compound; symmetry; case; functional; remark; result
cubic dicalcium stannide; -; -2% [001] uniaxial strain; BLYP+D3; -; "energy relative to the unstrained cell 2.393 meV/atom; uniaxial stress, positive in tension -1.123 GPa"
Nb2TiSiC4; P3m1; +1.6% uniaxial strain along [11-20]; SevenNet-l3i5 (machine-learned potential); -; "energy relative to the unstrained cell 1.279 meV/atom; uniaxial stress, positive in tension 1.894 GPa"
KYS2; R-3m; -1% biaxial strain in the (11-20) plane; DFT (r2SCAN); -; "energy relative to the unstrained cell 1.659 meV/atom; mean in-plane stress, positive in tension -1.039 GPa"
Ag2ZnSiS4; Pc; -2% uniaxial strain along [001]; r²SCAN+D3(BJ); -; "energy relative to the unstrained cell 1.300 meV/atom; uniaxial stress, positive in tension -0.988 GPa"
CdZn₂Te₃; Cc; under biaxial strain of -1.5% in the (001) plane; SevenNet-l3i5+D3(BJ) (machine-learned potential); -; "energy relative to the unstrained cell 3.714 meV/atom; mean in-plane stress, positive in tension -1.326 GPa"
M'-type yttrium tantalate; -; (100) in-plane biaxial strain of +2%, no out-of-plane cell relaxation; CHGNet 0.3.0 (machine-learned potential); -; "energy relative to the unstrained cell 8.223 meV/atom; mean in-plane stress, positive in tension 5.194 GPa"
Si; Ia-3; +1.5% biaxial strain in the (110) plane; SCC-DFTB (tight binding); -; "energy relative to the unstrained cell 4.862 meV/atom; mean in-plane stress, positive in tension 2.795 GPa"
VPt₃; Pm-3m; +2% [111] uniaxial strain; MEAM (force field); -; "energy relative to the unstrained cell 4.692 meV/atom; uniaxial stress, positive in tension 5.238 GPa"
BaCaBi2O4I2; Amm2; +3% biaxial strain in the (001) plane, other dimensions held; DFT (r2SCAN); -; "energy relative to the unstrained cell 16.47 meV/atom; mean in-plane stress, positive in tension 3.475 GPa"
L10 NiFe; P4/mmm; +1.5% biaxial strain in the (110) plane; EAM (force field); -; "energy relative to the unstrained cell 6.147 meV/atom; mean in-plane stress, positive in tension 5.686 GPa"
Nb₂Ni; I4/mcm; under biaxial strain of +2.4% in the (100) plane; MACE-MPA-0 (machine-learned potential); -; "energy relative to the unstrained cell 10.39 meV/atom; mean in-plane stress, positive in tension 4.166 GPa"
ordered PbSnSe₀.₅Te₁.₅; R3m; (0001) in-plane biaxial strain of +1%, no out-of-plane cell relaxation; MACE-MPA-0 (machine-learned potential); -; "energy relative to the unstrained cell 1.595 meV/atom; mean in-plane stress, positive in tension 0.756 GPa"
zinc-blende Si₀.₅Ge₀.₅; -; under biaxial strain of +3.6% in the (111) plane; PET-OMAD-S (machine-learned potential); -; "energy relative to the unstrained cell 28.24 meV/atom; mean in-plane stress, positive in tension 5.563 GPa"
c-boron nitride; -; -1.5% [111] uniaxial strain; PET-OMat-S+D3(BJ) (machine-learned potential); -; "energy relative to the unstrained cell 4.293 meV/atom; uniaxial stress, positive in tension -15.27 GPa"
Pb6S3SeTe2; C2/m; +5.4% shear strain between [010] and [100]; DFT (r2SCAN); -; "energy relative to the unstrained cell 13.28 meV/atom; shear stress 2.654 GPa"
Al3PAsSb; Cm; +6.75% shear strain between [010] and [001]; DFT (PBEsol); -; "energy relative to the unstrained cell 13.45 meV/atom; shear stress 2.662 GPa"
Mg₂Al₂Te₄Se; P-3m1; +0.5% [1-100] uniaxial strain; HSE06+D3; doubtful: the cell may not be fully relaxed; "energy relative to the unstrained cell 0.121 meV/atom; uniaxial stress, positive in tension 0.387 GPa"
zinc-blende aluminum antimonide; -; -2% [111] uniaxial strain; DFT (r2SCAN); -; "energy relative to the unstrained cell 3.692 meV/atom; uniaxial stress, positive in tension -2.003 GPa"
CdHg₅S₂Se₄; P1; under biaxial strain of -0.5% in the (001) plane; DFT (PBEsol); -; "energy relative to the unstrained cell 0.326 meV/atom; mean in-plane stress, positive in tension -0.385 GPa"
Bi2O2S; Pnnm; -0.5% uniaxial strain along [001]; DFT (r2SCAN); -; "energy relative to the unstrained cell 0.179 meV/atom; uniaxial stress, positive in tension -0.644 GPa"
platinum dioxide; P6₃mc; under biaxial strain of -1% in the (0001) plane; r²SCAN+D3(BJ); -; "energy relative to the unstrained cell 3.518 meV/atom; mean in-plane stress, positive in tension -4.600 GPa"
ScTlSnBr₆; P312; +1.5% [1-100] uniaxial strain; SevenNet-l3i5 (machine-learned potential); -; "energy relative to the unstrained cell 0.232 meV/atom; uniaxial stress, positive in tension 0.129 GPa"
rock-salt quicklime; -; under biaxial strain of -1.6% in the (111) plane; r²SCAN+D3(BJ)-ATM; -; "energy relative to the unstrained cell 5.702 meV/atom; mean in-plane stress, positive in tension -4.273 GPa"
ordered Sn₀.₅Ge₀.₅Se₂; C2/m; under biaxial strain of -1.5% in the (100) plane; rVV10; -; "energy relative to the unstrained cell 3.068 meV/atom; mean in-plane stress, positive in tension -1.259 GPa"